First-principles data

With r2SCAN ΔSCF, we obtain for a Ga atom (neighbours O at 1.91, 1.95, 2.06 and 2.06 Å; H at 1.57 Å; nearest metal Ga at 2.94 Å; 1.57 Å from the defect) at an O vacancy holding one H (charge +1; as H on metal; the missing O was bonded to 2 Ga and 1 Zn; nearest metals Ga at 1.9 Å, Zn at 2.4 Å, Ga at 2.9 Å, Ga at 3.0 Å and In at 3.5 Å) in InGaZnO₄ (amorphous) (remark: not checked against measurements; a learned potential made the glass; without the cell's charged background, about 0.2 eV higher per unit of positive charge) a core-level Ga 2p binding-energy shift (relative to its element's mean in the defect-free film) of -0.32 eV.